Calculated properties

Task: estimate the LAK result for Se$_5$Sn$_4$Zn (space group I4/mmm, #139) (remark: doubtful: it includes the strain energy of another functional's geometry).
Answer: formation energy -0.34 eV per atom

Q: What does PBEsol give for Al$_3$GaN$_4$ (space group P3m1, #156) ((0001) in-plane biaxial strain of +1.5%)?
A: The hole mass (harmonic mean over directions) is 0.630 m_e, the energy relative to the unstrained cell is 6.395 meV/atom and the mean in-plane stress, positive in tension is 6.366 GPa.

Q: What does LDA give for Ge$_3$Si (space group R3m, #160) (remark: without LO-TO splitting)?
A: The highest zone-center phonon is 401 cm⁻¹.

Task: estimate the SevenNet-l3i5 (machine-learned potential) result for Co9Al2Ge (space group P-3m1).
Answer: elastic constant C44 46.66 GPa, Poisson's ratio (Hill average) 0.361, longitudinal speed of sound in a polycrystal 5.280 km/s, transverse speed of sound in a polycrystal 2.460 km/s and elastic Debye temperature 366.4 K

Q: What does PBEsol give for Sb$_2$Se$_5$Sn$_2$ (space group Cm, #8) ((001) in-plane biaxial strain of +1.6%)?
A: The volume is 28.0 Å³ per atom.

Task: estimate the PBE result for B$_4$PSb$_3$ (space group Amm2, #38).
Answer: calculated band gap 0.47 eV

Task: estimate the GW (G₀W₀@PBEsol) result for CdO$_2$Sn (space group Cm, #8).
Answer: calculated band gap 1.44 eV

Q: What does rev-vdW-DF2 give for AuTlAsCl (space group P3m1) (at 2 GPa)?
A: The volume is 28.7 Å³ per atom.

Q: What does LDA give for AgW$_2$ (space group P$\bar{3}$m1, #164)?
A: The density of states within about 0.2 eV of the Fermi level is 0.650 states/eV per atom and the mean Fermi velocity is 4.696 10⁵ m/s.

Task: estimate the PBEsol result for CdZn5P4 (space group P-42m) (remark: doubtful).
Answer: density of states within about 0.2 eV of the Fermi level 0.123 states/eV per atom

Task: estimate the r²SCAN result for Al$_2$O$_6$SrZr (space group P4/mmm, #123) (at 8 gigapascals).
Answer: calculated smallest direct gap 2.785 eV

Task: estimate the PBE result for Cd2AsCl (space group R-3m) (at 2 GPa).
Answer: density of states within about 0.2 eV of the Fermi level 0.204 states/eV per atom and mean Fermi velocity 5.840 10⁵ m/s

Task: estimate the HSE06@PBE result for Sn3SiC4 (space group P-43m).
Answer: calculated smallest direct gap 2.459 eV

Q: What does PBEsol give for AlGaO$_3$ (space group R3c, #161) (uniaxial strain ∥ [0001]: +0.5%) (remark: doubtful)?
A: The mean transverse strain is -0.104 %.

Experiment gives SiC (phase not stated) a Poisson's ratio of 0.17 (single crystal), a Knoop hardness of 2500 kgf/mm² (100 g load, average), a longitudinal speed of sound of 11.6 km/s, a transverse speed of sound of 7.7 km/s (ceramic, hot-pressed) and a Debye temperature of 1200 K (298 K).
Q: What does GFN1-xTB (tight binding) give for 2H-silicon carbide (space group P6$_3$mc, #186)?
A: The elastic constant C44 is 107.4 GPa, the Poisson's ratio (Hill average) is 0.231, the Vickers hardness (empirical estimate) is 20.07 GPa, the longitudinal speed of sound in a polycrystal is 11.37 km/s, the transverse speed of sound in a polycrystal is 6.721 km/s and the elastic Debye temperature is 987.4 K.

Task: estimate the HSE06@PBE result for Al$_4$AsPSb$_2$ (space group Pm, #6) (at 4.5 gigapascals).
Answer: calculated smallest direct gap 1.232 eV

Q: What does HSEsol give for Pb$_3$Se$_6$Sn$_2$Zn (space group P4mm, #99)?
A: The calculated smallest direct gap is 0.519 eV.

Q: What does PBEsol give for GaIn$_3$Se$_4$ (space group I$\bar{4}$2m, #121) (uniaxial strain ∥ [001]: +1.5%, transverse dimensions constant)?
A: The energy relative to the unstrained cell is 1.348 meV/atom and the uniaxial stress, positive in tension is 1.173 GPa.

Q: What does MACE-MPA-0 (machine-learned potential) give for Ge$_3$Ni$_3$RuSi (space group Pm, #6)?
A: The volume is 13.7 Å³ per atom.

Task: estimate the PBE result for MoNbO$_8$V$_2$ (space group Cmmm, #65) ((100) biaxial strain, ε$_∥$ = +2%, ε$_⊥$ = 0).
Answer: mean distance to the nearest neighbour 2.002 Å, shortest distance from O to its first shell of neighbours 1.970 Å and longest distance from O to its first shell of neighbours 2.050 Å

Q: What does PBE+D3(BJ) give for cubic CsSnBr3 (space group Pm-3m)?
A: The volume is 39.6 Å³ per atom.

Task: estimate the LDA result for manganese sulfide (MnS) (space group P6$_3$/mmc, #194) (remark: doubtful).
Answer: density of states within about 0.2 eV of the Fermi level 0.199 states/eV per atom

Task: estimate the rigid-ion Morse (force field) result for TiSiO4 (space group Pnc2) (remark: doubtful: it relaxed to a cell whose proportions differ from the given one's by over 8%).
Answer: volume 9.8 Å³ per atom

Task: estimate the SevenNet-0 (machine-learned potential) result for HfTa2Nb2N5 (space group I4mm).
Answer: volume 11.1 Å³ per atom